Computed values

r²SCAN run on Zr₄Rh [I4/m] finished: E_form = -0.34 eV per atom